The reaction Si-O + NH3 → Si-NH2 + H-O of one molecule with one Si-O bond in low-density a-SiO2 (for one representative 1.63 Å Si–O bond, attacked Si coordinated by 4 O, leaving O by 2 Si, Si–O–Si angle 127°) was studied in r2SCAN on r2SCAN+rVV10 geometries (remark: barely checked against measurements; the glass is a bond-switching model; other bonds change too; probably about 0.2 eV too low, to judge by coupled cluster on molecules; includes the molecule's move from another atom, where it may react more easily), where its barrier to reaction from the molecule's energetically most favourable state beside the bond equals 2.46 eV.

Within r2SCAN on HSE06 geometries, a S–S defect pair (S(O)–S(O)) in ZnO (zinc oxide) (spin-1/2 center with charge +1, near-Cs symmetry) (remark: this charge is never the stable one) is found to have an integrated spin density summed over all O sites of 0.30 electrons, an integrated spin density summed over all S sites of 0.55 electrons and an integrated spin density summed over all Zn sites of 0.15 electrons.

Within HSE06 ΔSCF on r2SCAN+rVV10 geometries, a Br atom (bonded to O of the surface) of reacted Br2 (split into Br (on Hf) and Br (on O)) on clean (-111) face of HfO2 in the monoclinic phase (surface coverage 0.76 nm⁻²) (remark: its lab check passed, but had no case like this; other products may be lower; less sure, as electrons probably drifted into a level that the hole pulls down) is found to have a Br 3d5/2 binding energy (referenced to the vacuum level of the adsorbate-free surface, calibrated to one measured line) of 76.16 eV.

gaseous ZnCl2(NMe3) (name: dichloro(trimethylamine)zinc) was studied in binary-encounter-Bethe (BEB) theory on Hartree-Fock orbitals with an ωB97M-V threshold (remark: not checked against measurements), where its σ_ion (total, electron impact, 12 eV) equals 0.382 Å² and its σ_ion (total, electron impact, 15 eV) equals 2.23 Å².

a single Pd dopant replacing a host atom 1.8 Å under the Cu(100) surface was studied in rev-vdW-DF2 (remark: this method missed its lab check on pure metals), where its substitutional formation energy E_form (Pd supplied by solid palladium, Cu removed to solid copper) equals -0.35 eV and its ΔE_seg (this site minus the equivalent site at 5.4 Å depth) equals 0.05 eV.

The reaction Ti-O + H2S → Ti-SH + H-O of one molecule with one Ti-O bond in amorphous TiO2 (at one 1.88 Å bond picked for a low transition state, with the attacked Ti bonded to 6 O, and the leaving O to 3 Ti at angles of 94° and 131° to the bond) was studied in PBE0-D3(BJ) on r2SCAN+rVV10 geometries (remark: barely checked against measurements; a learned potential made the glass; other bonds change too; probably about 0.2 eV too low, to judge by coupled cluster on molecules; the search is unsure in glasses with a metal; the attacked bond doesn't fully break; includes a lasting rearrangement of the glass; a higher saddle may lie on the way), where its transition-state energy relative to the gas-phase molecule and pristine glass equals 0.63 eV.

A surface Si atom (bonded to 3 N, and to C of the adsorbate; 2.2 Å below the adsorbate-free surface's top heavy atom) beside reacted CO (inserted into a surface Si-N bond) on amorphous Si3N4 (F: 4.3 nm⁻², NH: 4.3 nm⁻²) (surface coverage 0.86 nm⁻²) was studied in r2SCAN ΔSCF on r2SCAN+rVV10 geometries (remark: its lab check passed, but had no case like this; one small patch, and a learned potential made the glass; the surface is metastable, as it has a lower form; other products may be lower), where its Si 2p3/2 binding energy (referenced to the vacuum level of the adsorbate-free surface, calibrated to one measured line) equals 106.35 eV, its Si 2p3/2 CLS relative to the substrate component equals -0.66 eV, its initial-state component of the Si 2p3/2 binding energy shift with respect to the substrate line equals -0.71 eV and its screening component of the substrate-referenced silicon 2p3/2 binding-energy shift equals 0.05 eV.

the MoSi2(110) surface step SiI3CH3(a) → SiI2CH3(a) + I(a) (tetragonal phase, Mo/Si-terminated) was studied in harmonic transition-state theory on rev-vdW-DF2 (remark: this method missed its lab check on barriers; the saddle has no imaginary mode on a rigid slab; the barrier may be too low, as DFT didn't follow the whole path; an earlier saddle may be higher), where its log10(k1/s⁻¹), forward step, T = 200 °C equals 9.8, its log10(k1/s⁻¹), forward step, T = 300 °C equals 10.3, its log10(k1/s⁻¹), forward step, T = 400 °C equals 10.7, its log10 kb (s⁻¹ per site, unit coverages) at 300 °C equals 3.2 and its base-10 logarithm of the reactive sticking coefficient at 300 °C equals 0.0.

Within RPBE on rescaled r2SCAN geometries, chlorine trapped by the carbon vacancy in hexagonal Ta2AlC (tantalum aluminum carbide) (P63/mmc, hexagonal) (Cl coordinated by 6 Ta and 6 C, vacancy formation energy included, Cl from HCl releasing H2, removed C referenced to elemental C) (remark: not checked against measurements; a site further from the vacancy may bind it more) is found to have a solution energy without ZPE correction of 6.66 eV and a solution energy including r2SCAN zero-point energy of 6.67 eV.

Ir diffusion via vacancies in hexagonal MoC (molybdenum carbide) (P-6m2, hexagonal) (replacing molybdenum, with a molybdenum-site vacancy as its partner) was studied in RPBE on r2SCAN geometries (remark: not checked against measurements), where its solute–vacancy binding energy (positive = attractive) equals 0.52 eV.

Within r2SCAN ΔSCF on HSE06 geometries, a Si atom (bonded to 3 O at 1.61 to 1.63 Å and 1 Si at 2.46 Å; 1.5 Å from the defect's centre; 3.6 Å into the amorphous SiO2 from the interface at the C face (000-1) of 4H-SiC) at an O vacancy (charge 0; 2.3 Å into the amorphous SiO2 from the interface at the C face (000-1) of 4H-SiC) in a stack of nitrided SiO2 on the (0001) and (000-1) faces of 4H-SiC (remark: atoms' shifts narrowly missed their lab check; one small model of the interface; the frozen core made Si's shifts 12% too large in test molecules; includes this model's interface dipole) is found to have a Si 2p core-level shift (CLS) referenced to the average binding energy inside the 4H-SiC with the defect absent of 1.71 eV.

Within PBE0-D3(BJ)//ωB97X-D3(BJ), an intermediate in the homogeneous gas-phase conversion of SiH2INH2 and NH3 into SiH2(NH2)2 and HI via protolysis (2S + 1 = 1, sole reacting bonds: old H-N, new Si-N) (remark: not checked against measurements) is found to have an enthalpy change from the free reactants at 298 K of -4.4 kJ/mol.

Within rev-vdW-DF2, an ordered monolayer of the carboxylic acid C12H24O3 (R-COOH → RCOO* + ½ H2, R = 11-hydroxyundecyl) on bare Ni(111) surface (3.85 × 10¹⁴ molecules/cm², 1 per cell) (remark: not checked against measurements) is found to have a SAM formation energy per molecule vs the unfunctionalized surface and gas-phase precursor (negative if exothermic) of -1.81 eV, a monolayer formation energy per unit area from the uncoated surface and the gas (negative if favourable) of -7.0 eV/nm² and a φ (uncoated substrate) of 5.37 eV.

Fe on In's site with added H near the interface of amorphous HfO2 on amorphous In2O3 (3.0 Å into the amorphous In2O3 from interface 1) was studied in DFT-HSE06 (remark: one site in one model), where its net magnetic moment (spin only) in charge state +1 equals 5 μB and its Hirshfeld spin moment of the Fe atom carrying the most spin, charge state +1 equals 4.23 μB.

the reaction SiClF3* → SiClF2* + F* on Si-terminated Mo5Si3(110) was studied in harmonic transition-state theory on RPBE//rev-vdW-DF2 (remark: DFT didn't follow the whole path), where its log10 kb (s⁻¹ per site, unit coverages) at 300 °C equals 2.3 and its base-10 logarithm of the reactive sticking coefficient at 300 °C equals -14.7.

Within DFT-r2SCAN, a Ga atom (bonded to 4 O; 3.41 Å from the defect) at interstitial H (charge -1; as H on metal; nearest metals Ga at 1.6 Å, Ga at 3.3 Å, Ga at 3.4 Å, Ga at 3.5 Å and Ga at 3.5 Å) in amorphous gallium-zinc oxide (2:1 Ga:Zn) (remark: such values missed their lab check; a learned potential made the glass; usually not the lowest form at this charge) is found to have a ⁷¹Ga NMR quadrupolar coupling parameter C_Q of -24.7 MHz and an asymmetry parameter η of the electric field gradient tensor of 0.78.

An O atom (bonded to 2 In and 1 Ga; 3.69 Å from the defect) at interstitial H (charge -1; as a hydroxyl; nearest metals In at 2.5 Å, Ga at 2.6 Å, Ga at 2.6 Å, In at 3.0 Å and Ga at 3.2 Å) in amorphous indium-gallium oxide (1:5 In:Ga) was studied in DFT-r2SCAN (remark: such values missed their lab check; a learned potential made the glass; metals trap two of the electrons, and in HSE06 such forms are almost never as stable as charge +1), where its oxygen-17 quadrupolar coupling C_Q equals 4.59 MHz and its asymmetry parameter η of the electric field gradient tensor equals 0.42.

A Ti–Mg defect pair (Ti(Al)–Mg(Al)) in AlN (aluminum nitride) (charge -1, spin 1/2, about Cs symmetry, nucleus: Al with 4 N at 1.85 to 1.89 Å, 3.03 Å from the atom with the most spin, mean of 2 alike) was studied in DFT-HSE06 (remark: the isotropic part lacks core polarization), where its smallest-magnitude principal component of A(²⁷Al) equals 13.6 MHz, its aluminum-27 A-tensor principal value ranked second by magnitude equals 14.4 MHz and its ²⁷Al principal hyperfine constant Aii (largest in magnitude) equals 16.3 MHz.

Within RPBE//rev-vdW-DF2, surface Mo–N(CH3)2 bond scission, Mo(N(CH3)2)4* → Mo(N(CH3)2)3* + N(CH3)2*, on Mo(321) with 13.2 preadsorbed O per nm² (supercell area of 1.67 nm²) (remark: the layer has a lower arrangement that the search missed) is found to have a barrier height from the adsorbed reactant to the transition state of 0.01 eV and an apparent activation energy relative to the gas-phase reactant of -0.27 eV.

A surface O atom (bonded to 3 Zr, and to Ti of the adsorbate; 1.0 Å below the adsorbate-free surface's top heavy atom) beside the adsorbed product of the step O-H* + Ti(NMe2)4 → O-Ti(NMe2)3* + HNMe2 on ZrO2(-111) (monoclinic, hydroxylated, bridging OH at 4.5 nm⁻²) (surface coverage 0.75 nm⁻²) was studied in PBEsol ΔSCF on r2SCAN+rVV10 geometries (remark: its lab check passed, but had no case like this; the product may have lower forms), where its O 1s binding energy (referenced to the vacuum level of the adsorbate-free surface, calibrated to one measured line) equals 534.66 eV and its O 1s CLS relative to the substrate component equals -0.17 eV.

Within LAK on r2SCAN geometries, an O atom (bonded to 3 In and 1 Zn; 1.78 Å from the defect) at interstitial H (charge -1; as a hydroxyl; nearest metals Zn at 2.4 Å, In at 2.6 Å, In at 2.7 Å, Zn at 2.8 Å and In at 2.9 Å) in amorphous indium-zinc oxide (2:1 In:Zn) (remark: such values missed their lab check; a learned potential made the glass; it may ionize in a larger cell; metals trap two of the electrons, and in HSE06 such forms are almost never as stable as charge +1; includes a lasting rearrangement of the glass) is found to have an oxygen-17 quadrupolar coupling C_Q of 1.57 MHz.

A S–Pt defect pair (S(Si)–Pt(Si)) in Si (charge 0, spin 1, about C3v symmetry, nucleus: Pt with 3 Si at 2.32 to 2.33 Å and 1 S at 2.42 Å, part of the defect and with the most spin) was studied in PBEsol on HSE06 geometries (remark: transition-metal guests' couplings missed their lab check; the ground state is unsure; a mean over unlike nuclei or directions; not a gapped ground state in this method; sensitive to the k-mesh; rough, as it's sensitive to the k-mesh; the orbital term is left out, and may be large), where its b(¹⁹⁵Pt) (A∥ = a_iso + 2b) equals -62.8 MHz.

the gas-phase dissociation BMe2(Me-amd) → BMe2 + Me-amd (Me-amd: N,N'-dimethylacetamidinato) was studied in ωB97M-V//ωB97X-D3(BJ) (remark: not checked against measurements), where its dissociation energy at 0 K equals 5.15 eV.

Within DFT-HSE06, Ce on Al's site in GaAl7N8 (Cm) (an ordered alloy, on the 4b site with 4 N neighbours at a mean 1.89 Å) (remark: not checked against measurements) is found to have a zero-phonon line for electron capture in charge state +1 of 2.67 eV, a structural relaxation energy after a defect of charge +1 captures an electron of 0.72 eV, an avg. phonon energy (e⁻ capture at q = +1) of 90 meV, a S (Huang–Rhys, lower bound) for e⁻ capture at q = +1 of 8.0, a classical NMP barrier (e⁻ capture, initial charge state +1) of 1.33 eV and a peak emission energy Eem for electron capture at charge +1 (if radiative) of 1.95 eV.

Within r2SCAN+rVV10//rev-vdW-DF2, *Al(CH2CHCH2)Cl → *Al(CH2CHCH2) + *Cl on Ni2Al3(10-11) (Al-terminated) (remark: the same calculation in rev-vdW-DF2 missed its lab check) is found to have a barrier height from the adsorbed reactant to the transition state of 0.21 eV.

Within PBE0-D3(BJ)/SMD//B3LYP-D4, the aqueous cleavage of the Si-O bond of Si(OSiH3)2(O⁻)-OSiH3 (a cluster model of SiO2 in an alkali) by HF (3 added explicit waters, c(etchant) = 1 mol/L, along the associative path) (remark: this method missed its lab check) is found to have an activation free energy at 25 °C (largest rise from the reactants or any earlier minimum) of 55.1 kJ/mol and a log10(k_Eyring/s⁻¹) per bond at 25 °C with 1 mol/L etchant of 3.1.

An O atom (bonded to 2 Si at 1.64 to 1.66 Å with an angle of 142°; 3.2 Å from the defect's centre; at the Si/SiO2 interface at the channel's upper face) at interstitial H (charge -1; 2.8 Å into the amorphous SiO2 from the Si/SiO2 interface at the channel's upper face) in a stack of ZrO2 on SiO2/Si(001) was studied in PBEsol ΔSCF on HSE06 geometries (remark: atoms' shifts narrowly missed their lab check; one small model of the interface; atoms move off their sites), where its O 1s BE shift vs. the mean BE inside defect-free a-SiO2 on the channel's top surface equals -1.05 eV, its O 1s shift, initial-state part, relative to the mean line inside the defect-free amorphous SiO2 on the upper face of the channel equals -0.01 eV and its relaxation (final-state) component of the O 1s BE shift with respect to the mean line in the undefected amorphous SiO2 on the channel's upper face equals -1.04 eV.

An F atom (in F5W; bonded to W; one of 2 alike) of the adsorbed product of the step WF6 → WF5* + F* on clean MgO(100) (surface coverage 0.71 nm⁻²) was studied in PBEsol ΔSCF on r2SCAN+rVV10 geometries (remark: not checked against measurements; the product may have lower forms), where its F 1s binding energy shift relative to F bonded to W in gas-phase WF6 equals -4.37 eV.

A C atom (in C11H10Co2O5; bonded to O and Co; one of 5 alike) of the adsorbed product of the step CCTBA → CO* + C11H10Co2O5* (CCTBA dissociates at its Co-C bond) on clean Al(111) surface (surface coverage 0.91 nm⁻²) was studied in r2SCAN ΔSCF on r2SCAN+rVV10 geometries (remark: not checked against measurements; the product may have lower forms), where its core-level C 1s binding-energy shift (relative to C bonded to O and Co in gaseous CCTBA, a mean over 6 such atoms, after adding the adsorbate-free surface's work function) equals -2.57 eV, its initial-state part of the C 1s shift (relative to C bonded to O and Co in gaseous CCTBA, a mean over 6 such atoms, after adding the adsorbate-free surface's work function) equals -0.02 eV and its final-state (screening) part of the C 1s shift (relative to C bonded to O and Co in gaseous CCTBA, a mean over 6 such atoms, after adding the adsorbate-free surface's work function) equals -2.55 eV.

The reaction PH2C(CH3)3(g) → PHC(CH3)3* + H* (dissociative adsorption; PHC(CH3)3 goes to the In atom and H to the Sb atom) at two bonded surface atoms (bare In and bare Sb) on adsorbate-free InSb(110) (1.80 nm² supercell) was studied in RPBE//r2SCAN+rVV10 (remark: r2SCAN+rVV10 missed its lab check on barriers), where its forward reaction barrier from the adsorbed state equals 1.54 eV, its apparent activation energy (TS relative to the separated reactants) equals 1.35 eV and its reverse barrier equals 0.86 eV.

Within transition-state theory with Eckart tunneling on ωB97M-V//ωB97X-D3(BJ), the gas-phase protolysis MoO2Cl2 + PH3 → MoO2(PH2)Cl + HCl (remark: this method missed its lab check on rates) is found to have a base-10 logarithm of the high-pressure-limit probability of reaction per collision at 100 °C of -21.4, a base-10 logarithm of the high-pressure-limit probability of reaction per collision at 200 °C of -17.7, a base-10 logarithm of the high-pressure-limit probability of reaction per collision at 300 °C of -15.3 and a base-10 logarithm of the high-pressure-limit probability of reaction per collision at 400 °C of -13.5.

A silicon–oxygen divacancy (Va(Si)–Va(O)) in sinoite (Si2N2O) (most stable configuration of each charge state) was studied in DFT-r2SCAN (remark: the supercell may bias an open shell's anisotropy; not checked against measurements), where its linear strain dependence of the formation energy under in-plane biaxial tension on (001), defect charge -1, Fermi level pinned at the valence band edge equals -116 meV/% and its dE_f/dε (uniaxial stress ∥ [100], tensile ε > 0, q = -1, EF = E_VBM) equals 1 meV/%.